Calculated properties

With r2SCAN+U, we obtain for Sr2SnMoO6 [No. 14] (remark: the magnetic order is undecided) a magnetic moment per atom of 0.20 μB/atom. With DFT (r2SCAN), we obtain for Sr3TeS2 [No. 194] a magnetic moment per atom of 0.00 μB/atom. Calculations on CaCdI4 [No. 8] with r2SCAN+rVV10 yield a magnetic moment per atom of 0.00 μB/atom. With DFT (r2SCAN), we obtain for Li2Mn2OTe2 [No. 63] a magnetic moment per atom of 0.00 μB/atom. With DFT-PBE, we obtain for HfV2H4 [No. 88] a magnetic moment per atom of 0.00 μB/atom. With r2SCAN+rVV10, we obtain for Li2SnTeI2 [I4/mmm] a magnetic moment per atom of 0.00 μB/atom. With DFT-PBE, we obtain for Sc3Zr(BO3)4 [No. 155] a magnetic moment per atom of 0.05 μB/atom. Calculations on LuHfSbO6 [No. 3] with r2SCANh yield a magnetic moment per atom of 0.00 μB/atom. With r2SCAN+rVV10, we obtain for LiNb2O5(OH) [No. 1] a magnetic moment per atom of 0.00 μB/atom. With PBE0, we obtain for LiFeF4 [No. 65] a magnetic moment per atom of 0.00 μB/atom. Calculations on YbMgSc4O8 [No. 216] with DFT-PBE yield a magnetic moment per atom of 0.00 μB/atom. Calculations on La5Ge3P [P63/mcm] with DFT (r2SCAN) yield a magnetic moment per atom of 0.00 μB/atom. With DFT (r2SCAN), we obtain for LaNi [No. 225] a magnetic moment per atom of 0.00 μB/atom. With DFT (r2SCAN), we obtain for LiZn2AlS4 [No. 82] a magnetic moment per atom of 0.00 μB/atom. With DFT (r2SCAN), we obtain for Pt3Ag [I4/mmm] a magnetic moment per atom of 0.17 μB/atom. Calculations on FeAl2VO6 [No. 146] with DFT (r2SCAN) yield a magnetic moment per atom of 0.30 μB/atom. Calculations on Y2FeO5 [C2] with r2SCAN+U (remark: the magnetic order is undecided) yield a magnetic moment per atom of 0.00 μB/atom. Calculations on BaPbMgF6 [No. 107] with DFT (r2SCAN) yield a magnetic moment per atom of 0.00 μB/atom. With DFT-PBE, we obtain for YGe [Pnma] a magnetic moment per atom of 0.00 μB/atom. With DFT (r2SCAN), we obtain for Sc3Ni2GaAl3 [No. 174] a magnetic moment per atom of 0.00 μB/atom. With DFT (r2SCAN), we obtain for U2Si [No. 62] a magnetic moment per atom of 0.00 μB/atom. Calculations on PaOs [No. 221] with DFT (r2SCAN) yield a magnetic moment per atom of 0.00 μB/atom. Calculations on GaVO3 [No. 161] with r2SCAN+U yield a magnetic moment per atom of 0.40 μB/atom. Calculations on Na4VO4F [No. 9] with DFT-PBE yield a magnetic moment per atom of 0.00 μB/atom.